Simulation summary

| formula | symmetry | system | functional | remark | defect formation enthalpy ΔHf [eV] |
|---|---|---|---|---|---|
| SrMoNiP2 | I-4m2 | neutral P vacancy, 25-atom cell, from the pure elements | TM | doubtful: it includes the strain energy of another functional's geometry | 3.87 |
| BiSnCa2O6 | R3 | V_Ca^0 (site 1 of 2), relative to the pure elements, supercell of 30 atoms | r2SCAN+SOC | - | 7.12 |
| potassium tetrafluoromanganate(III) | P21/c | O_i^0, relative to the pure elements, supercell of 24 atoms | DFT-LDA | doubtful: it includes the strain energy of another functional's geometry | 1.74 |
| Cu2Zr2Si2AsP | P4mm | V_P^0, relative to the pure elements, supercell of 32 atoms | DFT (PBEsol) | - | 2.53 |
| Cd2SeTe | Cm | Cd_i^0, relative to the pure elements, supercell of 32 atoms | r2SCAN meta-GGA | - | 1.89 |
| AlZnPdBa | R3m | Pd_Zn^0, relative to the pure elements, supercell of 32 atoms | optB88-vdW | doubtful: it includes the strain energy of another functional's geometry | -0.59 |
| Al4Co5Mn | P4/mmm | V_Al^0 (site 1 of 2), relative to the pure elements, supercell of 40 atoms | r2SCAN+rVV10 | - | 4.10 |
| Co4Hf3Si4 | Immm | Co_Si^0 (6-fold site), relative to the pure elements, supercell of 33 atoms | MACE-MPA-0 (machine-learned potential) | - | 2.64 |
| ZrNi5Zn7 | C2 | neutral Zn vacancy (next to 5 Ni, 8 Zn and 1 Zr), 26-atom cell, from the pure elements | HSE06 hybrid DFT | doubtful: it includes the strain energy of another functional's geometry | 1.52 |
| NiCo8B2Si4 | I-42m | V_Co^0, relative to the pure elements, supercell of 30 atoms | HSE06 hybrid DFT | doubtful: it includes the strain energy of another functional's geometry | 0.57 |
| In3Co2 | P-3m1 | V_Co^0, 30-atom cell, In-rich growth conditions | MACE-MPA-0 (machine-learned potential) | - | -0.06 |
| NbMoVS6 | - | Vac_S^0 (next to 1 Nb and 2 V) in a sheet, relative to the pure elements, supercell of 27 atoms | r2SCAN meta-GGA | - | 1.42 |